Compound, Symmetry, System, Theory, Remark, Result
4H-SiC, -, "W_Si center, 4H, Si(k) site, neutral charge state, 2 unpaired electrons, defect concentration 1×10²⁰ cm⁻³, directionally averaged", PBEsol (partly with r2SCAN force constants) + T-matrix and Boltzmann transport, "the same calculation in r2SCAN missed its lab check; leaves out scattering by the defect's spin or reorientation; from a small supercell, whose images affect the defect strongly", lattice thermal conductivity at room temperature with defect scattering from the mass difference only 135 W m-1 K-1; lattice thermal conductivity at room temperature with defect scattering from force-constant changes only 234 W m-1 K-1
GaInZnO4, R3m, "Ta_Zn center, ordered structure, charge state +3, phonon-carrier scattering neglected, directionally averaged", HSE06 (partly with r2SCAN force constants) + T-matrix and Boltzmann transport, "the same calculation in r2SCAN missed its lab check on dopants that give free carriers; the defect's scattering is probably a little low; the real, disordered material conducts heat much less well", "lattice heat conductivity for 1 × 10¹⁷ defects per cubic centimetre at room temperature 25.4 W m-1 K-1; lattice thermal conductivity κL (300 K, 1e18 defects/cm³) 25.1 W m-1 K-1; lattice thermal conductivity at room temperature for a defect concentration of 1 × 10¹⁹ cm⁻³ 23.3 W m-1 K-1; lattice thermal conductivity (LTC) with 1 × 10^20 defects/cm^3 at room temperature 16.7 W m-1 K-1; 300 K lattice thermal conductivity at a defect density of 1E21 cm-3 8.35 W m-1 K-1"